Simulation summary

Within MACE-MPA-0 (machine-learned potential), mercury at the gallium position (HgGa) in ordered Ga0.5Al0.5As0.5Sb0.5 in Pmm2, no. 25 (1 out of 8) is found to have a substitution energy E_sub of 0.89 eV.
Within PBE+D3(BJ), indium at the tin position (InSn) (site 3 of 3) in HfSn3S7Se in Pm, no. 6 (1 out of 6) is found to have a substitution energy E_sub of 0.48 eV.
Arsenic at the tellurium position (AsTe) in pyrite-type RhTe2 (1 out of 16) was studied in PBEsol, where its substitution energy E_sub equals -0.05 eV.
Tin at the antimony position (SnSb) (5-fold site) in ThSb2 in Cmme, no. 67 (doped at 1 in 16, biaxially strained by +1.5% in the (110) plane) was studied in PET-MAD-S 1.6 (machine-learned potential), where its substitution energy E_sub equals 1.46 eV.